crystal  space group  functional  bulk modulus [GPa]
tetragonal Al₅Zn₃Sr₂  P4̄m2, tetragonal  PET-OMAD-S (machine-learned potential)  54
tetragonal PtMoHf₂  P4/mmm, tetragonal  PBEsol  189